DFT results

α-cristobalite SiO2(101) with 4.9 single silanols per nm², band of the Si-O stretch of OH bonded to Hf and Si (one mode per cell) at the reacting site after the step Hf-O-H* + GaMe3 → Hf-O-GaMe2* + CH4 (earlier: HfCl4 binds at O-H and loses Cl as HCl, then H2O replaces the grafted group's Cl with OH, releasing HCl (three times)), 1.6 nm² cell
functional: DFT (PBEsol)
remark: not checked against measurements; the product may have lower forms; rough, from few k-points
infrared intensity (per cell, summed over both in-plane directions): 170 km/mol